formula & symmetry & system & theory & remark & result \\
\hline
Pd₆GeSi₂ & P-6, hexagonal & +2% uniaxial strain along [0001] & PBE+SOC & doubtful: the k-mesh, or the interpolation on it, may be too coarse & density of states within about 0.2 eV of the Fermi level 0.219 states/eV per atom \\
IrTe₂ & Pnnm, orthorhombic & - & PBE & - & density of states within about 0.2 eV of the Fermi level 0.816 states/eV per atom; shear modulus (Hill average) 36.96 GPa; Young's modulus (Hill average) 99.05 GPa \\
MoTiZr₂N₄ & I-4m2, tetragonal & -2% biaxial strain in the (001) plane & LDA & - & density of states within about 0.2 eV of the Fermi level 0.540 states/eV per atom \\
CuAlTi₂ & P4mm, tetragonal & on the lattice of Ti2CoCu & PBE & - & density of states within about 0.2 eV of the Fermi level 0.885 states/eV per atom; mean Fermi velocity 2.689 10⁵ m/s \\
A15 PtNb₃ & - & - & LAK & - & density of states within about 0.2 eV of the Fermi level 1.174 states/eV per atom \\
ZrHf₄N₅ & R-3m, rhombohedral & +1% biaxial strain in the (010) plane & AM05 & - & density of states within about 0.2 eV of the Fermi level 0.304 states/eV per atom; energy relative to the unstrained cell 4.040 meV/atom; mean in-plane stress, positive in tension 5.270 GPa \\
Fe₂DySi₂ & I4/mmm, tetragonal & - & AM05+U & doubtful: the cells may be in different spin or electronic states, so their differences needn't come from the stated change & density of states within about 0.2 eV of the Fermi level 1.457 states/eV per atom; spin polarisation near the Fermi level -57.55 %; largest spin moment on one atom 4.699 μB \\
HgPbSeTe & R3m, rhombohedral & at 2 GPa & r2SCAN & - & density of states within about 0.2 eV of the Fermi level 0.238 states/eV per atom; mean Fermi velocity 5.903 10⁵ m/s \\
Ge₄SiC₃ & P3m1, trigonal & - & r2SCAN & - & density of states within about 0.2 eV of the Fermi level 0.206 states/eV per atom \\
FeCoMnNi & Pmmm & - & PBE & - & density of states within about 0.2 eV of the Fermi level 1.336 states/eV per atom; spin polarisation near the Fermi level 37.80 %; largest spin moment on one atom 1.619 μB \\
Cr3Si-type OsNb₃ & - & - & PBEsol+SOC & - & density of states within about 0.2 eV of the Fermi level 0.690 states/eV per atom \\
PbSiGe₂ & P3m1, trigonal & on the lattice of SnSiGe2 & WC & - & density of states within about 0.2 eV of the Fermi level 0.132 states/eV per atom \\
Tl2SbBi & P4/mmm & - & PBE+D3(BJ) & - & density of states within about 0.2 eV of the Fermi level 0.460 states/eV per atom; shear modulus (Hill average) 17.90 GPa; Young's modulus (Hill average) 47.25 GPa; Poisson's ratio (Hill average) 0.319 \\
Ti₂CN & R-3m, rhombohedral & +0.75% biaxial strain in the (0001) plane & PBEsol & - & density of states within about 0.2 eV of the Fermi level 0.311 states/eV per atom; mean Fermi velocity 6.256 10⁵ m/s \\
Al₂Hf₃Ba₃P₂ & P-4m2, tetragonal & - & PBE & - & density of states within about 0.2 eV of the Fermi level 1.510 states/eV per atom \\
AlNbTiC & P-6m2, hexagonal & -0.5% biaxial strain in the (0001) plane & PBEsol & - & density of states within about 0.2 eV of the Fermi level 0.342 states/eV per atom; energy relative to the unstrained cell 0.765 meV/atom; mean in-plane stress, positive in tension -1.853 GPa \\